DFT results

[HSE06 hybrid DFT] rhombohedral In6Au2AgNi3 (R-3, #148): atomic volume = 19.9 A^3/atom
[GGA-PBEsol] RbAgC2 (P4/mmm): atomic volume = 26.1 A^3/atom
[SevenNet-0 (machine-learned potential)] tetragonal GaCoMg (I4mm, #107) (remark: doubtful: it relaxed to a cell whose proportions differ from the given one's by over 8%): atomic volume = 14.8 A^3/atom
[GGA-PBEsol] tetragonal In2AuTi (P4/mmm, #123), uniaxial strain ∥ [001]: -1.2%: atomic volume = 18.6 A^3/atom
[HSE06 hybrid DFT] PbSb2SnO6 (R3): atomic volume = 19.1 A^3/atom
[HISS] orthorhombic TaO2F (Imma, #74): atomic volume = 15.0 A^3/atom
[PET-OMat-S (machine-learned potential)] RbGaBrCl2 (P1): atomic volume = 37.3 A^3/atom
[MACE-MPA-0 (machine-learned potential)] orthorhombic SrHN (Cmcm, #63): atomic volume = 15.3 A^3/atom